{"formula": "Zr13N15", "sg": "P-1", "xc": "r²SCAN", "E_form [eV per atom]": -1.88}
{"formula": "Zn11Ni8CaGe4", "sg": "Imm2", "xc": "HSE06", "calculated band gap [eV]": 0.00}
{"formula": "(321)-oriented SiTe4O4F20 surface", "sg": "I-4", "xc": "r²SCAN+rVV10", "surface energy σ [J/m²]": 0.09}
{"formula": "Pd7Fe2", "sg": "C2/m", "xc": "r²SCAN", "shear modulus μ [GPa]": 59, "modulus of elasticity in tension [GPa]": 159}
{"formula": "Ti3Ge2C2", "sg": "P-3m1", "xc": "r²SCAN", "E_form [eV per atom]": -0.76}
{"formula": "Li3Sr3MgGa5Al8N16", "sg": "P1", "xc": "HSE06", "calculated band gap [eV]": 3.31}
{"formula": "InScSe2", "sg": "R-3m", "xc": "r²SCAN+rVV10", "ρ [g/cm^3]": 5.26, "formation energy ΔE_cp relative to the most competing phases [meV per atom]": 35, "atomisation energy per atom [eV per atom]": 4.42}
{"formula": "ZrY5N6", "sg": "C2/m", "case": "neutral point defect Vac_N, N-rich growth conditions", "xc": "r²SCAN", "ΔE_f [eV]": 4.30}
{"formula": "(10-11)-oriented InCuIrCoHf3Sb2 surface", "sg": "P3m1", "case": "non-spin-polarized", "xc": "r²SCAN", "remark": "may be polar", "surface energy σ [J/m²]": 1.77}
{"formula": "(010)-oriented SnNiFe surface", "sg": "Cmcm", "xc": "r²SCAN", "surface energy σ [J/m²]": 1.25}
{"formula": "ordered K0.5Na0.5Ta0.5Nb0.5O3", "sg": "P42mc", "xc": "r²SCAN", "total magnetic moment per atom [μB/atom]": 0.00}
{"formula": "Ti2Ge2N", "sg": "P63/mmc", "case": "neutral Ge vacancy, Ge-rich", "xc": "r²SCAN", "ΔE_f [eV]": 0.45}
{"formula": "Ni2RuPt4Ag2", "sg": "P-3m1", "xc": "r²SCAN", "bulk modulus [GPa]": 200}
{"formula": "Ru2V2Ti", "sg": "I4/mmm", "xc": "r²SCAN", "total magnetic moment per atom [μB/atom]": 0.00}
{"formula": "Al15Ga2Nb5", "sg": "Cmmm", "xc": "r²SCAN", "E_form [eV per atom]": -0.38}
{"formula": "Mo2WTa4As2", "sg": "I4/mmm", "xc": "r²SCAN+rVV10", "ρ [g/cm^3]": 13.88, "atomisation energy per atom [eV per atom]": 6.85, "density of states at the Fermi level [per eV per atom]": 0.494}
{"formula": "(120)-oriented GeSiS3 surface", "sg": "P21/c", "xc": "r²SCAN", "surface energy σ [J/m²]": 0.06}
{"formula": "W4Na15O20", "sg": "P-1", "xc": "r²SCAN+U", "shear modulus μ [GPa]": 42, "modulus of elasticity in tension [GPa]": 102}
{"formula": "Si15AsSe16S16", "sg": "P1", "xc": "vdW-DF3-opt2", "ρ [g/cm^3]": 3.20, "formation energy ΔE_cp relative to the most competing phases [meV per atom]": 41}
{"formula": "Ge2MoN4", "sg": "R3m", "xc": "r²SCAN", "total magnetic moment per atom [μB/atom]": 0.00}
{"formula": "Zn8Ta7HCO27", "sg": "P1", "xc": "a learned potential, on a structure that the potential relaxed and DFT didn't", "volume after relaxation with a machine-learning interatomic potential instead of DFT [Å³/atom]": 12.32, "formation energy from a machine-learning potential on its own relaxed structure without DFT relaxation [eV per atom]": -2.373, "machine-learned force field energy above the hull of competing phases (MLFF-optimised geometry, not optimised by DFT) [meV per atom]": 120}
{"formula": "Mn6Ge", "sg": "C2/m", "xc": "r²SCAN", "remark": "the magnetic order is undecided", "total magnetic moment per atom [μB/atom]": 0.98}
{"formula": "6H-perovskite Ir2CeBa3O9", "xc": "r²SCAN", "total magnetic moment per atom [μB/atom]": 0.00}
{"formula": "Mg2Rh3Sb2", "sg": "R3m", "case": "(0001) surface", "xc": "RPBE", "E_ads(H) from RPBE [eV]": -0.68}